Computed values

When Si-H bond cleavage in Si(GeH3)(OH)2-H (a cluster model of SiGe) by F⁻ in aqueous solution (3 further explicit waters, etchant at 1 mol/L, an alternative to the lowest path found, associative path) is calculated with ωB97M-V/C-PCM//B3LYP-D4 (remark: this method missed its lab check), the Gibbs energy barrier at 25 °C (largest rise from the reactants or any minimum reached first) is 63.7 kJ/mol.

We ran ωB97M-V/SMD//B3LYP-D4 on the aqueous cleavage of the Ge-Si bond of GeH2(SiH3)-SiH3 (a cluster model of SiGe) by HF2⁻ with NH4⁺ (3 further explicit waters, etchant at 1 mol/L, its parts already together, direct path with no adduct) (remark: this method missed its lab check; ωB97M-V's barriers for Ge and SiGe are far above those from measured etch rates) and found that its Gibbs energy barrier at 25 °C (largest rise from the reactants or any minimum reached first) is 165.0 kJ/mol and its log10 of the Eyring rate per bond in s⁻¹ (25 °C, 1 mol/L of preassociated etchant) is -16.1.